Simulation summary

At the DFT-PBEsol level, V_{Ir}^{0} in Ir4Ni5 (space group I4/mmm) (nickel-rich, 27 atoms/cell) shows a formation energy of 2.21 eV. At the DFT (r2SCAN) level, a neutral Sr vacancy (next to 12 Sr) in Sr3Ca5 (space group R-3m) (32-atom cell, Ca-rich) shows a formation energy of 1.06 eV. According to hybrid DFT (HSE06), Mg2Pt3Pd8 (space group P-1) (remark: doubtful: it includes the strain energy of another functional's geometry) has a formation energy of -0.40 eV/atom. According to r2SCAN+D3(BJ)+SOC, the (100) surface of CdHg2SeTe2 (space group Imm2) (11.3 Å film) (remark: doubtful: it includes the strain energy of another functional's geometry) has a surface energy of 0.32 J/m2. According to HISS+SOC, a film, in (100) orientation, of Y2IrSi2 (≈13-Å-thick layer with the outermost Y substituted by Lu, indices in the ordered crystal's lattice basis) has a density of states within about 0.2 eV of the Fermi level of 0.411 states/eV per atom. At the HSEsol level, the Zr4CuSe4S4 (001) surface (space group F-43m) (10.4 Å slab) shows a density of states within about 0.2 eV of the Fermi level of 0.267 states/eV per atom. At the DFT-PBEsol level, ZrNbAlC (space group P-6m2) shows a bulk modulus of 160 GPa. According to DFT (r2SCAN), the CsPbTlBr6 (11-20) surface (space group P312) (3.8 Å slab) has a mean distance to the nearest neighbour of 2.754 Å, a distance between the film's outermost nuclei of 3.756 Å and a shortest distance between two atoms of 2.580 Å. According to hybrid DFT (HSE06), the BaCa2Mg2Sn2 (10-11) surface (space group R-3m) (13.0 Å slab) (remark: doubtful: it includes the strain energy of another functional's geometry) has a surface energy of 0.76 J/m2. At the WC level, Sr2Au5Al5 (space group Pmmm) shows a density of states within about 0.4 eV of the Fermi level of 0.379 states/eV per atom. At the DFT (r2SCAN) level, a neutral Ba vacancy in BaMgS2O8 (space group R-3) (48-atom cell, from the pure elements) shows a formation energy of 12.02 eV. According to PET-OMAD-S (machine-learned potential), the PtSbTe (001) surface (space group P213) (13.1 Å slab) has a surface energy of 0.40 J/m2. According to DFT-PBEsol, Ag4TaVP2O12 (space group Cm) has a density of 5.967 g/cm³, a mean distance to the nearest neighbour of 1.743 Å, a lattice constant a of 12.83 Å, a lattice constant b of 6.380 Å, a lattice constant c of 6.246 Å and a β of the conventional cell of 92.95 °. According to hybrid DFT (HSE06), the (001) surface of CrSbS3 (space group Pnma) (18.8 Å film) has a largest spin moment on one atom of 3.010 μB. According to SevenNet-0 (machine-learned potential), Fe substituting for Rh (next to 2 Cu, 6 Mg and 6 Rh) in Mg5Rh6Cu (space group C2/m) (1 in 12) has a substitution energy of 0.89 eV. At the AM05 level, La_{Pt}^{0} (next to 1 Ir and 6 La) in La6IrCoPt2 (space group R3) (30-site supercell, all Δμ = 0 relative to the elemental phases) (remark: doubtful: it includes the strain energy of another functional's geometry) shows a formation energy of 3.07 eV.